Calculated properties

the reaction SiClF3* → SiF3* + Cl* on Si-terminated CoSi2(111) by rev-vdW-DF2 (remark: this method missed its lab check) => ETS − EIS, with the adsorbed reactant as initial state 0.96 eV, ETS relative to the gas-phase reactant 0.70 eV
beta-Ga2O3 (C2/m), N on O's site next to interstitial Ga, charge +2, on the Ga site with 4 O at 1.84 to 1.87 Å and the O site with 3 Ga at 1.84 to 1.94 Å by DFT (r2SCAN) => q_Bader(O) averaged over 2 atoms 4.6 Å from the defect center -1.30 e
gaseous Se(OH)2 by PBE0-D3(BJ) => permanent dipole moment 0.08 D, HOMO energy, E_HOMO -6.60 eV, theoretical ε_LUMO − ε_HOMO 5.63 eV, zero-point energy (ZPE) 74.8 kJ mol⁻¹, S⦵(298 K) 284 J/(mol K), harmonic vibrational frequency of the most intense IR band 466 cm-1
Al(CH3)2Cl on the Al/Ni-terminated (110) surface of NiAl by detailed balance with unit sticking on r2SCAN+rVV10//rev-vdW-DF2 (remark: the same calculation in rev-vdW-DF2 missed its lab check on binding energies) => log10 of the thermal desorption rate constant k_des in s⁻¹ at 200 °C 4.4, log10 of the thermal desorption rate constant k_des in s⁻¹ at 300 °C 6.6, log10 of the thermal desorption rate constant k_des in s⁻¹ at 400 °C 8.1
gaseous SnEtCl⁻, doublet, anion of: chloro(ethyl)tin by ωB97X-D3(BJ) => r(Sn-C) (center to ligand) 2.221 Å, interatomic distance d(Sn-Cl) 2.518 Å, angle C-Sn-Cl 91 deg
Mo(110) with half a monolayer of O adsorbed at three-fold hollows in a (2×1) pattern, surface Mo atom (bonded to O and 10 Mo, and to C of the adsorbate; 1.1 Å below the adsorbate-free surface's top heavy atom; one of 2 alike) beside reacted AlMe2Cl (split into CH3AlCl (on Mo and O) and CH3 (on Mo)), coverage 0.89 per nm² by RPBE ΔSCF on r2SCAN+rVV10 geometries (remark: its lab check passed, but had no case like this; other products may be lower) => Mo 3d5/2 core-level binding energy relative to EF (calibrated against one experimental peak) 227.95 eV, Mo 3d5/2 chemical shift referenced to the substrate's own Mo 3d5/2 line 0.05 eV
tetragonal P42/nmc HfO2 supercell with substitutional Ce clustered on adjacent positions making up 12.5% of the cation sublattice, stress-free, Hf28Ce4O64 cell by DFT (LDA) (remark: the tetragonal cell is distorted, and is tetragonal only on average) => shortest pseudocubic lattice parameter 5.056 Å, middle pseudocubic lattice parameter 5.056 Å, pseudocubic long-axis length 5.160 Å
ferroelectric LiNbO3 (R3c), B on Li's site by DD-RSH-CAM (remark: a less sure level) => zero-phonon line energy E_ZPL for capture of a hole by the defect with charge +1 4.86 eV, lattice reorganization energy λ (h⁺ capture, initial q = +1) 1.01 eV, average phonon energy for hole capture in charge state +1 93 meV, lower bound on the HR factor for hole capture at charge +1 10.9, crossing-point barrier for nonradiative multiphonon hole capture by the center in charge state +1 3.65 eV, emission peak energy for radiative hole capture in charge state +1 3.85 eV
oxygen-doped wurtzite Ga0.75Sc0.25N (6.25% of the anion sites) with 2.08% compensating cation vacancies, stress-free, one quasi-random Ga35Sc12N45O3 cell, lowest unconstrained path found for polarization reversal in 48 formula units by DFT (LDA) (remark: not checked against measurements) => barrier height for polarization switching 92.7 meV per formula unit
gas-phase dissociative electron attachment e⁻ + i-C3F7OCH3 → CH3OCFCF3 + CF3⁻, parent molecule: heptafluoroisopropyl methyl ether by r2SCAN-D4//ωB97X-D3(BJ) (remark: not checked against measurements) => thermochemical threshold at 0 K 1.92 eV
SrTiO3 (perovskite, 8 f.u. cell, 4 Ca in place of Sr), one quasi-random cell, (001) film at +2% biaxial strain, space group Pm, pseudocubic axes a ≤ b by DFT (LDA) (remark: the same calculation in PBEsol on the r2SCAN+rVV10 structure missed its lab check; for one orientation of the dopants) => a-axis high-frequency permittivity ε∞ 5.46, electronic dielectric constant ε∞ along b 5.76, optical dielectric constant along the c axis 5.99
hexagonal La2O3 (P-3m1), Al(La) defect, net spin 1 μB at charge +1 and 0 μB at charge 0 by hybrid DFT (HSE06) (remark: the host itself traps this carrier about as well) => (+/0) donor level above the valence band 0.70 eV, (+/0) donor level below the conduction band 4.54 eV